[G0W0 from r²SCAN, before the exciton] LiCa2IO6 in R-3: calculated band gap by G0W0, before the exciton = 5.93 eV
[a learned potential, harmonic, on a structure that the potential relaxed and DFT didn't] Li7Ba2Au intermetallic in R3m, element: Ba: lowest optical phonon at Γ (negative if imaginary) by a learned potential = 24 cm⁻¹, highest phonon at Γ without the LO shift by a learned potential = 354 cm⁻¹, lowest phonon among the waves that double the cell (negative if imaginary) by a learned potential = 13 cm⁻¹, most imaginary phonon (negative, or 0 if there is none) by a learned potential = 0 cm⁻¹, top of the phonon spectrum by a learned potential = 359 cm⁻¹, mean phonon frequency by a learned potential = 180 cm⁻¹
[r²SCAN, for the best-conducting or the mean polarisation] lutetium scandium telluride LuSc2Te3 in P6_3/mmc: energy of the lowest plasmon for the best-conducting or the mean polarisation = 16.86 eV
[r2SCAN] SrHgIn intermetallic in P6_3/mmc: density = 7.67 g/cm³, cohesive energy = 2.12 eV/atom, states at Fermi level = 0.38 per eV per atom
[HSE06] NbOCl3·H2O in P21/m: calculated least direct gap = 4.24 eV
[r2SCAN] NaGeP in R3m: formation energy = -0.36 eV per atom
[r²SCAN+rVV10] HgIn4P4S in R3m (remark: without LO-TO splitting): highest zone-center phonon = 341 cm⁻¹
[phonons alone in PBEsol, at 300 K] strontium copper hydride SrCuH3 in Pm-3m: mean free path of electrons at 300 K = 11.9 nm
[r2SCAN] gadolinium nitride GdN in Fm-3m: magnetic moment = 3.50 μB per atom; vs experiment: saturation moment per atom 3.5 μB
[r2SCAN] cesium beryllium iodide CsBeI3 in R3m: magnetic moment = 0.00 μB per atom
[HSE06] α-TeO2: magnetic moment = 0.00 μB per atom
[r2SCAN] magnesium beryllium silicide MgBe2Si2 in I4/mmm: volume = 14.0 Å³ per atom
[r2SCAN] lithium nickel molybdenum oxide Li3NiMoO5 in P-1: formation energy = -2.03 eV per atom
[r²SCAN+rVV10] calcium tin chloride Ca2SnCl6 in P-31m: volume = 28.1 Å³ per atom
[r2SCAN] MgRh4Al3 intermetallic in Im-3m: phonon-limited resistivity at 300 K along the best direction in r2SCAN = 2.72 μΩ cm, ratio of the highest to the lowest resistivity by direction in r2SCAN = 1, phonon-limited resistivity at 77 K by Ziman's formula = 0.29 μΩ cm, rise of the phonon-limited resistivity with temperature at 300 K in r2SCAN = 0.40 % per K, Drude lifetime of the electrons at 300 K in r2SCAN = 71.4 fs, plasma energy in r2SCAN = 5.02 eV
[r²SCAN+rVV10] RbCuCdI6 in P2: formation energy = -0.60 eV per atom
[r²SCAN+rVV10] CaSbS2Br in Pnma: volume = 25.2 Å³ per atom
[phonons alone in PBEsol, at 300 K] ThIrSn in P-62m: mean free path of electrons at 300 K = 14.5 nm
[r²SCAN+rVV10] θ-CuAl2 in I4/mcm: spin polarisation of the current, negative for the minority spin = 0.0 %, root-mean-square Fermi velocity = 11.30 10⁵ m/s, lowest plasma frequency of any direction = 8.36 eV, resistivity times mean free path = 7.9 10⁻¹⁶ Ω m², resistivity times mean free path, along the best axis = 7.0 10⁻¹⁶ Ω m², resistivity times mean free path, along the worst axis = 8.5 10⁻¹⁶ Ω m²
[r2SCAN] NdZnPO in R-3m: volume = 17.8 Å³ per atom
[r2SCAN] Zr3Tc2OsSn3 intermetallic in P-62m: volume = 19.2 Å³ per atom
[a learned potential, which relaxed it where DFT didn't] yttrium ruthenium iridium silicide YRuIr2Si2 in Cmmm: volume, as a learned potential alone relaxes it = 15.85 Å³ per atom, formation energy, as a learned potential alone relaxes it = -0.854 eV per atom, energy above rivals, as a learned potential alone relaxes it = 82 meV per atom
[rev-vdW-DF2] niobium molybdenum sulfide NbMoS4 in Pm: magnetic moment = 0.00 μB per atom
[r2SCAN] AcCuPb in P63/mmc: energy above competing phases = 8 meV/atom
[r²SCAN+D4] WMo2Se4S2 in P3m1: electron effective mass = 0.43 electron masses
[r2SCAN] nickel beryllium hydride Ni6Be2H3 in P4/mmm: resistivity at 300 K of a square wire 8 nm wide in r2SCAN = 17.5 μΩ cm
[r²SCAN+rVV10] cubic BiF3: magnetic moment = 0.00 μB per atom
[r2SCAN] cubic perovskite YPd3B: magnetic moment = 0.00 μB per atom
[r²SCAN+D4] Cu3CdSeI3 in P-3m1: density = 5.80 g/cm³, energy above competing phases = 104 meV/atom
[PBEsol] magnesium nickel nitride MgNiN in P-6m2: volume = 13.5 Å³ per atom
[HSE06] alpha-MgH2 in P4_2/mnm: electronic permittivity = 3.67, lowest optical vibration at Γ = 191 cm⁻¹, highest vibration at Γ, with the longitudinal shift = 1516 cm⁻¹
[r²SCAN+rVV10] CaZr2I4Cl2 in P-3m1: calculated least direct gap = 1.36 eV